First-principles data

At the harmonic transition-state theory on RPBE//rev-vdW-DF2 level, the surface reaction MoOCl4_ads → MoCl4_ads + O_ads on Mo(110) with 8.0 × 10¹⁴ cm⁻² of preadsorbed Cl (surface cell area 1.12 nm²) (remark: the layer rearranges into a higher form than its reference, and a lower one may exist; an adsorbed state may be short-lived; may be too fast, as any rise to the separated fragments isn't counted; the reactant is unbound in this method, so this means little) shows a log₁₀ of the forward rate constant k_f (s⁻¹) at 200 °C of 12.7, a log₁₀ of the forward rate constant k_f (s⁻¹) at 300 °C of 12.8 and a log₁₀ of the forward rate constant k_f (s⁻¹) at 400 °C of 12.9. According to harmonic transition-state theory on rev-vdW-DF2, the reaction RuCp2* + O* → Ru(cyclo[CCHCHCHCH])(Cp)* + OH* on Ru(10-11) (remark: this method missed its lab check on barriers) has a log10(k_f/s⁻¹) at 200 °C, per site at unit coverages of 3.1, a log10(k_f/s⁻¹) at 300 °C, per site at unit coverages of 4.8, a log10(k_f/s⁻¹) at 400 °C, per site at unit coverages of 6.0 and a base-10 logarithm of the per-site reverse rate constant in s⁻¹ at 300 °C and unit coverages of -16.4. According to harmonic transition-state theory on optB88-vdW//rev-vdW-DF2, formation of cyclo[CCH(O)CH2CH2CCHCH2CH]* and H* from cyclo[CCH(O)CH2CH2CCHCH2CH2]* on the Rh(111) facet (remark: the same calculation in rev-vdW-DF2 missed its lab check on barriers) has a log₁₀ of the forward rate constant k_f (s⁻¹) at 200 °C of 10.4, a log₁₀ of the forward rate constant k_f (s⁻¹) at 300 °C of 10.9, a log₁₀ of the forward rate constant k_f (s⁻¹) at 400 °C of 11.3 and a base-10 logarithm of the per-site reverse rate constant in s⁻¹ at 300 °C and unit coverages of 6.9. At the harmonic transition-state theory on optB88-vdW//rev-vdW-DF2 level, CHC(O)O(a) → CC(O)O(a) + H(a) on the Ir(211) facet (remark: the same calculation in rev-vdW-DF2 missed its lab check on barriers; the saddle has no imaginary mode on a rigid slab; the saddle is mainly another motion than the bond's breaking) shows a log₁₀ of the forward rate constant k_f (s⁻¹) at 200 °C of 4.5, a log₁₀ of the forward rate constant k_f (s⁻¹) at 300 °C of 6.1, a log₁₀ of the forward rate constant k_f (s⁻¹) at 400 °C of 7.1 and a base-10 logarithm of the per-site reverse rate constant in s⁻¹ at 300 °C and unit coverages of 1.1. At the harmonic transition-state theory on RPBE//rev-vdW-DF2 level, the dissociation step *CH3C(CH)NC(CH3)N → *CH3C(CH)N + *CH3CN on the (110) facet of NiAl terminated by both Al and Ni shows a log₁₀ of the forward rate constant k_f (s⁻¹) at 200 °C of -1.8, a log₁₀ of the forward rate constant k_f (s⁻¹) at 300 °C of 0.8, a log₁₀ of the forward rate constant k_f (s⁻¹) at 400 °C of 2.7 and a base-10 logarithm of the per-site reverse rate constant in s⁻¹ at 300 °C and unit coverages of 2.8.